formula, space group, method, result
MoNi5, P-62m, PET-OMat-S (machine-learned potential), bulk modulus B0 216 GPa
Cs2N3Br, #127, PET-OMat-S (machine-learned potential), C44 4.40 GPa; ν (Hill average) 0.280; longitudinal wave velocity of the polycrystalline aggregate 2.513 km s⁻¹; aggregate shear-wave velocity VS 1.388 km s⁻¹; elastic-constant Debye temperature TD 149.7 K